DFT results

- N replacing O near the interface of an amorphous HfO2 layer on amorphous In2O3, d_int = 0.6 Å (in a-In2O3, from interface #1): HISS (remark: one site in one model; the glass itself may hold the carrier; includes a wider rearrangement of the stack; an unsure charge correction; the same calculation in HSE06 missed its lab check) defect level (+5/+2) above EV of a-In2O3 2.72 eV